crystal  space group  method  result
α-cesium bifluoride  I4/mcm  r2SCAN meta-GGA  shortest H–F bond length 1.14 Å; shortest Cs–F bond length 3.09 Å
VCu₃SeS₃  R3m  r2SCAN meta-GGA  shortest V–S bond length 2.20 Å; shortest Cu–S bond length 2.27 Å; shortest V–Se bond length 2.34 Å
CaSi₂B₂O₈  P1̄  r2SCAN meta-GGA  shortest B–O bond length 1.41 Å; shortest Si–O bond length 1.66 Å; shortest Ca–O bond length 2.39 Å
inverse spinel magnesium orthostannate  Imma  r2SCAN meta-GGA  shortest Mg–O bond length 1.99 Å; shortest Sn–O bond length 2.03 Å
CrSc₂TeO₈  Cmmm  r2SCAN meta-GGA  shortest Cr–O bond length 1.84 Å; shortest Te–O bond length 1.90 Å; shortest Sc–O bond length 2.06 Å
Bi₂Sr₂O₂S₃  C2/m  r2SCAN meta-GGA  shortest Bi–O bond length 2.07 Å; shortest Sr–O bond length 2.45 Å; shortest Bi–S bond length 2.78 Å
Al₃IrY₃Si₂  P6̄2m  r2SCAN meta-GGA  shortest Ir–Al bond length 2.64 Å; shortest Al–Si bond length 2.72 Å; shortest Y–Ir bond length 2.88 Å
BaN  C2/m  r2SCAN+rVV10  minimum N–N interatomic distance 1.23 Å; shortest Ba–N bond length 2.64 Å
Y₃PN₅  I4/mcm  r2SCAN meta-GGA  shortest P–N bond length 1.63 Å; shortest Y–N bond length 2.30 Å
Ti₃Mg₂O₈  P6₃mc  r2SCAN meta-GGA  shortest Ti–O bond length 1.91 Å; shortest Mg–O bond length 1.96 Å
PdBaO₂  Cmcm  r2SCAN meta-GGA  shortest Pd–O bond length 2.04 Å; shortest Ba–O bond length 2.60 Å
V₃N₂  R3̄c  r2SCAN meta-GGA  shortest V–N bond length 1.96 Å
YCu3S3  R-3  r2SCAN meta-GGA  shortest Cu–S bond length 2.31 Å; shortest Y–S bond length 2.74 Å
BaCo₃P₄O₁₄  P2₁/c  r2SCAN+U  shortest P–O bond length 1.51 Å; shortest Co–O bond length 2.08 Å; shortest Ba–O bond length 2.72 Å
bismuth monosulfide  P3̄m1  r2SCAN+rVV10  shortest Bi–S bond length 2.73 Å; minimum Bi–Bi interatomic distance 2.99 Å
Pa₂PbO₆  P3̄m1  r2SCAN meta-GGA  shortest Pa–O bond length 2.04 Å; shortest Pb–O bond length 2.57 Å
molybdenum trioxide  Pnma  r2SCAN meta-GGA  shortest Mo–O bond length 1.73 Å
VBiSbO₆  C2/c  r2SCAN+U  shortest V–O bond length 1.89 Å; shortest Sb–O bond length 1.96 Å; shortest Bi–O bond length 2.36 Å
elpasolite-type N₂H₈NaAlF₆  -  r2SCAN meta-GGA  shortest N–H bond length 1.02 Å; shortest Al–F bond length 1.81 Å; shortest Na–F bond length 2.37 Å
Ca2MnFeO5  Pnma  r2SCAN+U  shortest Fe–O bond length 1.85 Å; shortest Mn–O bond length 1.91 Å; shortest Ca–O bond length 2.31 Å
Zn₂O₅S  C2/m  r2SCAN meta-GGA  shortest S–O bond length 1.46 Å; shortest Zn–O bond length 1.87 Å
WCoCa₂O₆  P2₁/c  r2SCAN+U  shortest W–O bond length 1.92 Å; shortest Co–O bond length 2.09 Å; shortest Ca–O bond length 2.32 Å
Ba6TeSe3S2  C2/m  r2SCAN+rVV10  shortest Ba–S bond length 3.22 Å; shortest Ba–Se bond length 3.23 Å; shortest Ba–Te bond length 3.39 Å
Zn₂MgS₃  Cmc2₁  r2SCAN meta-GGA  shortest Zn–S bond length 2.34 Å; shortest Mg–S bond length 2.45 Å